Relaxed structures from a DFT study of an adlayer of NH on Ir(100)

They can include metastable forms and reference structures, such as a clean host or a free molecule. Learned potentials proposed many of the starting structures, and made any amorphous part.

A slab (H12Ir80N12), relaxed in rev-vdW-DF2 with the first 48 atoms held:
104
Lattice="10.9144 0 0 0 10.9144 0 0 0 25" pbc="T T F"
Ir 0 0 6
Ir 2.729 0 6
Ir 5.457 0 6
Ir 8.186 0 6
Ir 0 2.729 6
Ir 2.729 2.729 6
Ir 5.457 2.729 6
Ir 8.186 2.729 6
Ir 0 5.457 6
Ir 2.729 5.457 6
Ir 5.457 5.457 6
Ir 8.186 5.457 6
Ir 0 8.186 6
Ir 2.729 8.186 6
Ir 5.457 8.186 6
Ir 8.186 8.186 6
Ir 1.364 1.364 7.929
Ir 4.093 1.364 7.929
Ir 6.822 1.364 7.929
Ir 9.55 1.364 7.929
Ir 1.364 4.093 7.929
Ir 4.093 4.093 7.929
Ir 6.822 4.093 7.929
Ir 9.55 4.093 7.929
Ir 1.364 6.822 7.929
Ir 4.093 6.822 7.929
Ir 6.822 6.822 7.929
Ir 9.55 6.822 7.929
Ir 1.364 9.55 7.929
Ir 4.093 9.55 7.929
Ir 6.822 9.55 7.929
Ir 9.55 9.55 7.929
Ir 0 0 9.859
Ir 2.729 0 9.859
Ir 5.457 0 9.859
Ir 8.186 0 9.859
Ir 0 2.729 9.859
Ir 2.729 2.729 9.859
Ir 5.457 2.729 9.859
Ir 8.186 2.729 9.859
Ir 0 5.457 9.859
Ir 2.729 5.457 9.859
Ir 5.457 5.457 9.859
Ir 8.186 5.457 9.859
Ir 0 8.186 9.859
Ir 2.729 8.186 9.859
Ir 5.457 8.186 9.859
Ir 8.186 8.186 9.859
Ir 9.556 1.364 11.73
Ir 9.559 4.093 11.721
Ir 9.556 6.822 11.73
Ir 9.559 9.55 11.721
Ir 4.074 1.364 11.771
Ir 6.816 1.364 11.845
Ir 1.341 4.093 11.789
Ir 4.137 4.093 11.802
Ir 6.84 4.093 11.811
Ir 4.074 6.822 11.771
Ir 6.815 6.822 11.846
Ir 1.341 9.55 11.789
Ir 4.137 9.55 11.802
Ir 6.84 9.55 11.81
Ir 1.334 1.364 11.852
Ir 1.333 6.822 11.853
Ir 2.731 0 13.656
Ir 2.731 2.729 13.655
Ir 8.23 2.736 13.74
Ir 8.23 5.449 13.74
Ir 2.73 5.457 13.655
Ir 2.731 8.186 13.656
Ir 8.23 8.194 13.74
Ir 8.23 10.907 13.74
Ir 5.467 2.768 13.78
Ir 5.467 5.416 13.78
Ir 5.467 8.227 13.78
Ir 5.467 10.875 13.78
Ir 10.715 1.365 14.142
Ir 10.759 4.093 14.126
Ir 10.715 6.822 14.142
Ir 10.759 9.55 14.127
N 4.074 4.091 14.773
N 4.073 9.55 14.773
N 1.09 0.014 14.904
N 1.09 2.715 14.904
N 1.09 5.471 14.903
N 1.09 8.172 14.904
N 8.931 4.093 15.046
N 8.931 9.55 15.046
N 8.868 1.365 15.065
N 8.867 6.821 15.065
N 5.511 1.364 15.18
N 5.511 6.822 15.178
H 4.692 1.364 15.815
H 4.056 4.091 15.802
H 4.696 6.822 15.817
H 4.055 9.551 15.802
H 1.231 0.013 15.923
H 1.231 2.716 15.923
H 1.231 5.47 15.923
H 1.231 8.173 15.923
H 8.559 1.365 16.047
H 8.676 4.093 16.043
H 8.558 6.821 16.047
H 8.677 9.55 16.043

A slab (H12Ir80N12), relaxed in rev-vdW-DF2 with the first 48 atoms held:
104
Lattice="10.9144 0 0 0 10.9144 0 0 0 25" pbc="T T F"
Ir 0 0 6
Ir 2.729 0 6
Ir 5.457 0 6
Ir 8.186 0 6
Ir 0 2.729 6
Ir 2.729 2.729 6
Ir 5.457 2.729 6
Ir 8.186 2.729 6
Ir 0 5.457 6
Ir 2.729 5.457 6
Ir 5.457 5.457 6
Ir 8.186 5.457 6
Ir 0 8.186 6
Ir 2.729 8.186 6
Ir 5.457 8.186 6
Ir 8.186 8.186 6
Ir 1.364 1.364 7.929
Ir 4.093 1.364 7.929
Ir 6.822 1.364 7.929
Ir 9.55 1.364 7.929
Ir 1.364 4.093 7.929
Ir 4.093 4.093 7.929
Ir 6.822 4.093 7.929
Ir 9.55 4.093 7.929
Ir 1.364 6.822 7.929
Ir 4.093 6.822 7.929
Ir 6.822 6.822 7.929
Ir 9.55 6.822 7.929
Ir 1.364 9.55 7.929
Ir 4.093 9.55 7.929
Ir 6.822 9.55 7.929
Ir 9.55 9.55 7.929
Ir 0 0 9.859
Ir 2.729 0 9.859
Ir 5.457 0 9.859
Ir 8.186 0 9.859
Ir 0 2.729 9.859
Ir 2.729 2.729 9.859
Ir 5.457 2.729 9.859
Ir 8.186 2.729 9.859
Ir 0 5.457 9.859
Ir 2.729 5.457 9.859
Ir 5.457 5.457 9.859
Ir 8.186 5.457 9.859
Ir 0 8.186 9.859
Ir 2.729 8.186 9.859
Ir 5.457 8.186 9.859
Ir 8.186 8.186 9.859
Ir 4.079 1.364 11.757
Ir 9.537 1.364 11.757
Ir 1.364 4.093 11.809
Ir 4.093 4.093 11.782
Ir 6.822 4.093 11.809
Ir 9.55 4.093 11.782
Ir 4.106 6.822 11.757
Ir 9.564 6.822 11.757
Ir 1.364 9.55 11.809
Ir 4.093 9.55 11.782
Ir 6.822 9.55 11.809
Ir 9.55 9.55 11.782
Ir 1.347 1.365 11.851
Ir 6.804 1.364 11.851
Ir 1.382 6.822 11.851
Ir 6.839 6.822 11.851
Ir 2.687 2.768 13.737
Ir 5.432 2.787 13.749
Ir 8.144 2.768 13.737
Ir 10.889 2.788 13.749
Ir 0.041 5.419 13.737
Ir 2.755 5.399 13.749
Ir 5.499 5.418 13.738
Ir 8.212 5.399 13.748
Ir 0.041 8.225 13.737
Ir 2.754 8.245 13.749
Ir 5.499 8.225 13.737
Ir 8.211 8.244 13.749
Ir 2.687 10.876 13.738
Ir 5.431 10.856 13.749
Ir 8.144 10.875 13.738
Ir 10.888 10.856 13.749
N 4.093 4.093 14.768
N 9.55 4.093 14.768
N 4.093 9.55 14.768
N 9.55 9.551 14.768
N 2.644 1.365 15.147
N 5.41 1.364 15.125
N 8.101 1.365 15.147
N 10.867 1.364 15.125
N 0.084 6.822 15.148
N 2.777 6.822 15.125
N 5.542 6.822 15.148
N 8.234 6.822 15.125
H 1.74 1.365 15.682
H 4.52 1.365 15.688
H 7.197 1.365 15.682
H 9.976 1.365 15.688
H 0.988 6.822 15.682
H 3.667 6.823 15.687
H 6.446 6.822 15.682
H 9.124 6.823 15.688
H 4.093 4.093 15.797
H 9.55 4.093 15.797
H 4.093 9.55 15.797
H 9.55 9.551 15.797

A slab (H12Ir80N12), relaxed in rev-vdW-DF2 with the first 48 atoms held:
104
Lattice="10.9144 0 0 0 10.9144 0 0 0 25" pbc="T T F"
Ir 0 0 6
Ir 2.729 0 6
Ir 5.457 0 6
Ir 8.186 0 6
Ir 0 2.729 6
Ir 2.729 2.729 6
Ir 5.457 2.729 6
Ir 8.186 2.729 6
Ir 0 5.457 6
Ir 2.729 5.457 6
Ir 5.457 5.457 6
Ir 8.186 5.457 6
Ir 0 8.186 6
Ir 2.729 8.186 6
Ir 5.457 8.186 6
Ir 8.186 8.186 6
Ir 1.364 1.364 7.929
Ir 4.093 1.364 7.929
Ir 6.822 1.364 7.929
Ir 9.55 1.364 7.929
Ir 1.364 4.093 7.929
Ir 4.093 4.093 7.929
Ir 6.822 4.093 7.929
Ir 9.55 4.093 7.929
Ir 1.364 6.822 7.929
Ir 4.093 6.822 7.929
Ir 6.822 6.822 7.929
Ir 9.55 6.822 7.929
Ir 1.364 9.55 7.929
Ir 4.093 9.55 7.929
Ir 6.822 9.55 7.929
Ir 9.55 9.55 7.929
Ir 0 0 9.859
Ir 2.729 0 9.859
Ir 5.457 0 9.859
Ir 8.186 0 9.859
Ir 0 2.729 9.859
Ir 2.729 2.729 9.859
Ir 5.457 2.729 9.859
Ir 8.186 2.729 9.859
Ir 0 5.457 9.859
Ir 2.729 5.457 9.859
Ir 5.457 5.457 9.859
Ir 8.186 5.457 9.859
Ir 0 8.186 9.859
Ir 2.729 8.186 9.859
Ir 5.457 8.186 9.859
Ir 8.186 8.186 9.859
Ir 4.117 1.371 11.744
Ir 9.599 1.364 11.732
Ir 9.571 4.088 11.731
Ir 9.53 6.824 11.732
Ir 9.552 9.557 11.734
Ir 6.876 1.372 11.754
Ir 1.364 4.073 11.817
Ir 4.138 4.114 11.807
Ir 6.841 4.148 11.783
Ir 1.293 6.804 11.805
Ir 4.045 6.818 11.772
Ir 1.339 9.54 11.813
Ir 4.113 9.53 11.803
Ir 6.804 9.549 11.831
Ir 1.402 1.35 11.872
Ir 6.795 6.844 11.909
Ir 5.61 2.758 13.602
Ir 5.517 0.118 13.705
Ir 8.274 0.052 13.7
Ir 8.307 2.679 13.696
Ir 2.662 5.489 13.676
Ir 2.625 8.103 13.666
Ir 2.932 2.738 13.795
Ir 5.436 5.383 13.822
Ir 8.226 5.394 13.756
Ir 8.213 8.251 13.764
Ir 2.838 10.785 13.801
Ir 5.43 8.341 13.854
Ir 10.784 1.36 14.078
Ir 10.744 4.041 14.126
Ir 10.697 9.579 14.134
Ir 10.637 6.802 14.15
N 6.894 1.411 14.719
N 3.948 1.198 14.839
N 1.141 2.7 14.884
N 3.872 4.361 14.856
N 1.018 5.457 14.913
N 0.988 8.163 14.907
N 3.799 9.199 14.879
N 1.087 10.903 14.901
N 8.92 4.003 15.072
N 5.478 6.848 15.133
N 8.789 6.819 15.06
N 8.884 9.643 15.086
H 6.865 1.429 15.746
H 1.184 0.009 15.926
H 3.983 1.183 15.87
H 1.226 2.676 15.911
H 3.82 4.37 15.886
H 1.171 5.459 15.931
H 4.752 6.835 15.871
H 1.151 8.163 15.924
H 3.73 9.187 15.908
H 8.661 3.987 16.069
H 8.521 6.818 16.053
H 8.625 9.658 16.082

A slab (H12Ir80N12), relaxed in rev-vdW-DF2 with the first 48 atoms held:
104
Lattice="10.9144 0 0 0 10.9144 0 0 0 25" pbc="T T F"
Ir 0 0 6
Ir 2.729 0 6
Ir 5.457 0 6
Ir 8.186 0 6
Ir 0 2.729 6
Ir 2.729 2.729 6
Ir 5.457 2.729 6
Ir 8.186 2.729 6
Ir 0 5.457 6
Ir 2.729 5.457 6
Ir 5.457 5.457 6
Ir 8.186 5.457 6
Ir 0 8.186 6
Ir 2.729 8.186 6
Ir 5.457 8.186 6
Ir 8.186 8.186 6
Ir 1.364 1.364 7.929
Ir 4.093 1.364 7.929
Ir 6.822 1.364 7.929
Ir 9.55 1.364 7.929
Ir 1.364 4.093 7.929
Ir 4.093 4.093 7.929
Ir 6.822 4.093 7.929
Ir 9.55 4.093 7.929
Ir 1.364 6.822 7.929
Ir 4.093 6.822 7.929
Ir 6.822 6.822 7.929
Ir 9.55 6.822 7.929
Ir 1.364 9.55 7.929
Ir 4.093 9.55 7.929
Ir 6.822 9.55 7.929
Ir 9.55 9.55 7.929
Ir 0 0 9.859
Ir 2.729 0 9.859
Ir 5.457 0 9.859
Ir 8.186 0 9.859
Ir 0 2.729 9.859
Ir 2.729 2.729 9.859
Ir 5.457 2.729 9.859
Ir 8.186 2.729 9.859
Ir 0 5.457 9.859
Ir 2.729 5.457 9.859
Ir 5.457 5.457 9.859
Ir 8.186 5.457 9.859
Ir 0 8.186 9.859
Ir 2.729 8.186 9.859
Ir 5.457 8.186 9.859
Ir 8.186 8.186 9.859
Ir 1.364 1.364 11.802
Ir 4.067 1.376 11.799
Ir 6.822 1.365 11.785
Ir 9.576 1.353 11.799
Ir 1.364 4.093 11.785
Ir 4.119 4.105 11.799
Ir 6.821 4.093 11.802
Ir 9.524 4.082 11.8
Ir 1.364 6.822 11.802
Ir 4.067 6.833 11.8
Ir 6.822 6.822 11.785
Ir 9.576 6.81 11.799
Ir 9.524 9.539 11.8
Ir 1.364 9.55 11.785
Ir 4.119 9.562 11.799
Ir 6.821 9.55 11.802
Ir 2.677 0.049 13.738
Ir 5.509 0.018 13.744
Ir 0.051 2.68 13.738
Ir 2.676 2.746 13.745
Ir 8.133 2.712 13.746
Ir 5.508 2.777 13.738
Ir 0.052 5.441 13.745
Ir 8.134 5.409 13.739
Ir 2.677 5.506 13.739
Ir 5.509 5.474 13.745
Ir 0.051 8.137 13.738
Ir 2.676 8.203 13.745
Ir 5.509 8.235 13.738
Ir 8.133 8.169 13.745
Ir 0.052 10.898 13.745
Ir 8.134 10.866 13.739
N 6.821 1.364 14.764
N 1.364 4.094 14.764
N 6.822 6.821 14.764
N 1.365 9.551 14.764
N 4.097 0.067 15.133
N 9.547 2.664 15.134
N 4.089 2.794 15.134
N 9.555 5.391 15.134
N 4.097 5.524 15.134
N 9.547 8.121 15.134
N 4.09 8.252 15.134
N 9.554 10.848 15.134
H 4.116 0.969 15.678
H 9.528 1.769 15.686
H 4.07 3.69 15.686
H 9.574 4.489 15.678
H 4.117 6.427 15.677
H 9.529 7.226 15.686
H 4.071 9.148 15.685
H 9.573 9.946 15.677
H 6.82 1.363 15.793
H 1.365 4.094 15.793
H 6.823 6.82 15.793
H 1.365 9.552 15.793

A slab (H14Ir80N14), relaxed in rev-vdW-DF2 with the first 48 atoms held:
108
Lattice="10.9144 0 0 0 10.9144 0 0 0 25" pbc="T T F"
Ir 0 0 6
Ir 2.729 0 6
Ir 5.457 0 6
Ir 8.186 0 6
Ir 0 2.729 6
Ir 2.729 2.729 6
Ir 5.457 2.729 6
Ir 8.186 2.729 6
Ir 0 5.457 6
Ir 2.729 5.457 6
Ir 5.457 5.457 6
Ir 8.186 5.457 6
Ir 0 8.186 6
Ir 2.729 8.186 6
Ir 5.457 8.186 6
Ir 8.186 8.186 6
Ir 1.364 1.364 7.929
Ir 4.093 1.364 7.929
Ir 6.822 1.364 7.929
Ir 9.55 1.364 7.929
Ir 1.364 4.093 7.929
Ir 4.093 4.093 7.929
Ir 6.822 4.093 7.929
Ir 9.55 4.093 7.929
Ir 1.364 6.822 7.929
Ir 4.093 6.822 7.929
Ir 6.822 6.822 7.929
Ir 9.55 6.822 7.929
Ir 1.364 9.55 7.929
Ir 4.093 9.55 7.929
Ir 6.822 9.55 7.929
Ir 9.55 9.55 7.929
Ir 0 0 9.859
Ir 2.729 0 9.859
Ir 5.457 0 9.859
Ir 8.186 0 9.859
Ir 0 2.729 9.859
Ir 2.729 2.729 9.859
Ir 5.457 2.729 9.859
Ir 8.186 2.729 9.859
Ir 0 5.457 9.859
Ir 2.729 5.457 9.859
Ir 5.457 5.457 9.859
Ir 8.186 5.457 9.859
Ir 0 8.186 9.859
Ir 2.729 8.186 9.859
Ir 5.457 8.186 9.859
Ir 8.186 8.186 9.859
Ir 4.087 1.356 11.734
Ir 9.557 1.355 11.724
Ir 9.563 4.104 11.72
Ir 4.087 6.813 11.734
Ir 9.557 6.812 11.724
Ir 9.563 9.562 11.72
Ir 1.345 1.358 11.828
Ir 6.804 1.35 11.813
Ir 1.378 4.092 11.804
Ir 4.141 4.095 11.769
Ir 6.836 4.082 11.809
Ir 1.345 6.815 11.828
Ir 6.804 6.807 11.813
Ir 1.378 9.549 11.804
Ir 6.836 9.539 11.809
Ir 4.141 9.552 11.769
Ir 2.823 0.044 13.736
Ir 2.824 2.656 13.686
Ir 8.237 2.761 13.704
Ir 2.823 5.502 13.736
Ir 2.824 8.114 13.686
Ir 8.237 8.219 13.704
Ir 8.233 0.011 13.829
Ir 8.233 5.468 13.829
Ir 5.238 1.054 14.04
Ir 5.238 6.511 14.04
Ir 10.737 1.361 14.072
Ir 5.484 3.69 14.143
Ir 10.791 4.089 14.063
Ir 10.737 6.819 14.072
Ir 5.484 9.148 14.143
Ir 10.791 9.546 14.063
N 1.103 2.702 14.835
N 1.103 8.159 14.835
N 1.101 0.013 14.854
N 3.628 4.045 14.909
N 6.495 5.234 14.915
N 1.101 5.47 14.854
N 3.628 9.503 14.909
N 6.495 10.691 14.915
N 9.01 4.078 15.047
N 9.01 9.536 15.047
N 8.929 1.421 15.064
N 8.929 6.878 15.064
N 5.669 2.268 15.602
N 5.67 7.725 15.602
H 1.204 0.009 15.878
H 1.22 2.698 15.859
H 3.459 4.034 15.927
H 6.601 5.349 15.935
H 1.204 5.466 15.879
H 1.22 8.156 15.859
H 3.459 9.492 15.927
H 6.601 10.806 15.935
H 8.6 1.479 16.041
H 8.731 4.037 16.04
H 8.6 6.936 16.041
H 8.731 9.494 16.04
H 4.795 2.322 16.163
H 4.795 7.78 16.163

A slab (H14Ir80N14), relaxed in rev-vdW-DF2 with the first 48 atoms held:
108
Lattice="10.9144 0 0 0 10.9144 0 0 0 25" pbc="T T F"
Ir 0 0 6
Ir 2.729 0 6
Ir 5.457 0 6
Ir 8.186 0 6
Ir 0 2.729 6
Ir 2.729 2.729 6
Ir 5.457 2.729 6
Ir 8.186 2.729 6
Ir 0 5.457 6
Ir 2.729 5.457 6
Ir 5.457 5.457 6
Ir 8.186 5.457 6
Ir 0 8.186 6
Ir 2.729 8.186 6
Ir 5.457 8.186 6
Ir 8.186 8.186 6
Ir 1.364 1.364 7.929
Ir 4.093 1.364 7.929
Ir 6.822 1.364 7.929
Ir 9.55 1.364 7.929
Ir 1.364 4.093 7.929
Ir 4.093 4.093 7.929
Ir 6.822 4.093 7.929
Ir 9.55 4.093 7.929
Ir 1.364 6.822 7.929
Ir 4.093 6.822 7.929
Ir 6.822 6.822 7.929
Ir 9.55 6.822 7.929
Ir 1.364 9.55 7.929
Ir 4.093 9.55 7.929
Ir 6.822 9.55 7.929
Ir 9.55 9.55 7.929
Ir 0 0 9.859
Ir 2.729 0 9.859
Ir 5.457 0 9.859
Ir 8.186 0 9.859
Ir 0 2.729 9.859
Ir 2.729 2.729 9.859
Ir 5.457 2.729 9.859
Ir 8.186 2.729 9.859
Ir 0 5.457 9.859
Ir 2.729 5.457 9.859
Ir 5.457 5.457 9.859
Ir 8.186 5.457 9.859
Ir 0 8.186 9.859
Ir 2.729 8.186 9.859
Ir 5.457 8.186 9.859
Ir 8.186 8.186 9.859
Ir 6.775 1.347 11.823
Ir 1.317 1.391 11.83
Ir 4.037 1.368 11.795
Ir 9.538 1.371 11.785
Ir 1.367 4.109 11.771
Ir 4.106 4.095 11.774
Ir 6.826 4.081 11.787
Ir 9.544 4.102 11.782
Ir 1.412 6.848 11.83
Ir 4.105 6.828 11.785
Ir 6.868 6.804 11.823
Ir 9.606 6.825 11.795
Ir 6.817 9.538 11.787
Ir 1.362 9.566 11.771
Ir 4.099 9.559 11.782
Ir 9.537 9.552 11.774
Ir 2.65 0.043 13.738
Ir 5.541 5.413 13.744
Ir 0.079 5.501 13.738
Ir 8.102 10.87 13.744
Ir 5.435 2.75 13.75
Ir 8.08 2.71 13.756
Ir 2.676 2.798 13.792
Ir 10.818 2.848 13.823
Ir 2.813 5.438 13.768
Ir 8.234 5.377 13.771
Ir 5.563 8.168 13.756
Ir 8.208 8.207 13.75
Ir 0.052 8.255 13.792
Ir 2.825 8.305 13.823
Ir 5.409 10.835 13.771
Ir 10.83 10.895 13.768
N 9.274 3.933 14.83
N 1.326 4.113 14.791
N 4.24 4.114 14.778
N 4.369 9.39 14.829
N 1.402 9.57 14.791
N 9.403 9.571 14.778
N 5.409 1.343 15.158
N 8.052 1.315 15.19
N 2.652 1.378 15.206
N 10.817 1.38 15.197
N 0.076 6.835 15.206
N 2.826 6.837 15.197
N 5.591 6.772 15.19
N 8.234 6.8 15.158
H 7.118 1.32 15.69
H 1.716 1.376 15.692
H 4.529 1.361 15.728
H 9.882 1.361 15.687
H 1.013 6.833 15.692
H 3.761 6.818 15.687
H 6.525 6.777 15.69
H 9.114 6.817 15.728
H 1.333 4.135 15.822
H 4.219 4.12 15.808
H 1.396 9.592 15.822
H 9.424 9.577 15.808
H 9.291 3.917 15.859
H 4.351 9.375 15.859

A slab (H14Ir80N14), relaxed in rev-vdW-DF2 with the first 48 atoms held:
108
Lattice="10.9144 0 0 0 10.9144 0 0 0 25" pbc="T T F"
Ir 0 0 6
Ir 2.729 0 6
Ir 5.457 0 6
Ir 8.186 0 6
Ir 0 2.729 6
Ir 2.729 2.729 6
Ir 5.457 2.729 6
Ir 8.186 2.729 6
Ir 0 5.457 6
Ir 2.729 5.457 6
Ir 5.457 5.457 6
Ir 8.186 5.457 6
Ir 0 8.186 6
Ir 2.729 8.186 6
Ir 5.457 8.186 6
Ir 8.186 8.186 6
Ir 1.364 1.364 7.929
Ir 4.093 1.364 7.929
Ir 6.822 1.364 7.929
Ir 9.55 1.364 7.929
Ir 1.364 4.093 7.929
Ir 4.093 4.093 7.929
Ir 6.822 4.093 7.929
Ir 9.55 4.093 7.929
Ir 1.364 6.822 7.929
Ir 4.093 6.822 7.929
Ir 6.822 6.822 7.929
Ir 9.55 6.822 7.929
Ir 1.364 9.55 7.929
Ir 4.093 9.55 7.929
Ir 6.822 9.55 7.929
Ir 9.55 9.55 7.929
Ir 0 0 9.859
Ir 2.729 0 9.859
Ir 5.457 0 9.859
Ir 8.186 0 9.859
Ir 0 2.729 9.859
Ir 2.729 2.729 9.859
Ir 5.457 2.729 9.859
Ir 8.186 2.729 9.859
Ir 0 5.457 9.859
Ir 2.729 5.457 9.859
Ir 5.457 5.457 9.859
Ir 8.186 5.457 9.859
Ir 0 8.186 9.859
Ir 2.729 8.186 9.859
Ir 5.457 8.186 9.859
Ir 8.186 8.186 9.859
Ir 1.429 1.368 11.808
Ir 4.159 1.366 11.795
Ir 6.868 1.37 11.788
Ir 9.596 1.351 11.797
Ir 1.359 4.092 11.796
Ir 4.086 4.089 11.79
Ir 6.827 4.093 11.769
Ir 9.552 4.098 11.777
Ir 1.319 6.809 11.797
Ir 4.046 6.827 11.788
Ir 6.755 6.823 11.795
Ir 9.485 6.825 11.808
Ir 6.828 9.546 11.79
Ir 9.555 9.549 11.796
Ir 1.362 9.555 11.777
Ir 4.087 9.55 11.769
Ir 2.847 0.049 13.734
Ir 5.576 2.683 13.728
Ir 8.067 5.506 13.734
Ir 5.339 8.14 13.728
Ir 8.306 0.025 13.755
Ir 0.117 2.713 13.753
Ir 2.786 2.817 13.797
Ir 8.308 2.849 13.831
Ir 5.347 5.334 13.845
Ir 10.831 5.383 13.775
Ir 2.608 5.482 13.755
Ir 10.798 8.17 13.753
Ir 2.607 8.306 13.831
Ir 8.128 8.274 13.796
Ir 0.083 10.84 13.775
Ir 5.567 10.791 13.845
N 9.854 3.917 14.841
N 6.826 4.098 14.795
N 3.797 4.269 14.843
N 1.06 9.374 14.841
N 4.088 9.556 14.795
N 7.117 9.726 14.843
N 0.132 1.316 15.188
N 2.832 1.4 15.191
N 5.584 1.357 15.2
N 8.34 1.396 15.208
N 5.33 6.814 15.2
N 10.783 6.773 15.188
N 2.575 6.854 15.208
N 8.082 6.858 15.191
H 1.042 1.32 15.718
H 3.738 1.401 15.725
H 6.513 1.377 15.701
H 9.279 1.375 15.694
H 1.636 6.833 15.695
H 4.402 6.835 15.701
H 9.873 6.777 15.718
H 7.177 6.858 15.725
H 6.822 4.093 15.825
H 4.092 9.55 15.825
H 9.842 3.897 15.871
H 3.804 4.29 15.873
H 1.072 9.355 15.871
H 7.11 9.747 15.872

A slab (H16Ir80N16), relaxed in rev-vdW-DF2 with the first 48 atoms held:
112
Lattice="10.9144 0 0 0 10.9144 0 0 0 25" pbc="T T F"
Ir 0 0 6
Ir 2.729 0 6
Ir 5.457 0 6
Ir 8.186 0 6
Ir 0 2.729 6
Ir 2.729 2.729 6
Ir 5.457 2.729 6
Ir 8.186 2.729 6
Ir 0 5.457 6
Ir 2.729 5.457 6
Ir 5.457 5.457 6
Ir 8.186 5.457 6
Ir 0 8.186 6
Ir 2.729 8.186 6
Ir 5.457 8.186 6
Ir 8.186 8.186 6
Ir 1.364 1.364 7.929
Ir 4.093 1.364 7.929
Ir 6.822 1.364 7.929
Ir 9.55 1.364 7.929
Ir 1.364 4.093 7.929
Ir 4.093 4.093 7.929
Ir 6.822 4.093 7.929
Ir 9.55 4.093 7.929
Ir 1.364 6.822 7.929
Ir 4.093 6.822 7.929
Ir 6.822 6.822 7.929
Ir 9.55 6.822 7.929
Ir 1.364 9.55 7.929
Ir 4.093 9.55 7.929
Ir 6.822 9.55 7.929
Ir 9.55 9.55 7.929
Ir 0 0 9.859
Ir 2.729 0 9.859
Ir 5.457 0 9.859
Ir 8.186 0 9.859
Ir 0 2.729 9.859
Ir 2.729 2.729 9.859
Ir 5.457 2.729 9.859
Ir 8.186 2.729 9.859
Ir 0 5.457 9.859
Ir 2.729 5.457 9.859
Ir 5.457 5.457 9.859
Ir 8.186 5.457 9.859
Ir 0 8.186 9.859
Ir 2.729 8.186 9.859
Ir 5.457 8.186 9.859
Ir 8.186 8.186 9.859
Ir 1.368 4.094 11.717
Ir 4.09 4.094 11.717
Ir 6.807 4.102 11.714
Ir 9.565 4.102 11.714
Ir 1.365 9.561 11.711
Ir 4.093 9.561 11.711
Ir 1.368 1.378 11.822
Ir 4.091 1.378 11.822
Ir 6.815 1.367 11.781
Ir 9.558 1.367 11.78
Ir 1.367 6.838 11.812
Ir 4.091 6.838 11.813
Ir 6.82 6.829 11.821
Ir 9.554 6.828 11.822
Ir 6.817 9.573 11.763
Ir 9.556 9.573 11.764
Ir 8.188 2.744 13.689
Ir 0.008 2.764 13.849
Ir 2.731 2.767 13.845
Ir 5.453 2.764 13.849
Ir 0.027 8.22 13.807
Ir 5.434 8.219 13.808
Ir 8.187 8.243 13.797
Ir 2.731 8.234 13.853
Ir 1.363 5.293 14.031
Ir 4.1 5.292 14.032
Ir 6.837 5.265 14.044
Ir 9.541 5.265 14.045
Ir 1.328 10.753 14.047
Ir 4.133 10.753 14.047
Ir 6.901 0.005 14.141
Ir 9.475 0.009 14.139
N 2.731 0.997 14.862
N 0.024 1.053 14.949
N 5.439 1.053 14.947
N 2.731 6.471 14.872
N 5.474 6.474 14.863
N 8.189 6.492 14.863
N 10.902 6.475 14.862
N 6.806 9.105 14.971
N 9.569 9.107 14.968
N 6.875 3.49 15.053
N 9.5 3.489 15.053
N 1.362 3.569 15.095
N 4.099 3.568 15.096
N 1.355 9.019 15.097
N 4.106 9.019 15.097
N 8.188 0.519 15.652
H 2.73 1.079 15.893
H 2.731 6.542 15.903
H 5.479 6.556 15.893
H 8.188 6.57 15.893
H 10.897 6.557 15.892
H 0.019 1.163 15.976
H 5.444 1.164 15.974
H 6.964 3.172 16.033
H 9.412 3.168 16.032
H 6.823 8.963 15.997
H 9.551 8.968 15.995
H 1.343 3.344 16.106
H 4.119 3.342 16.107
H 1.34 8.784 16.105
H 4.12 8.784 16.105
H 8.19 10.618 16.307
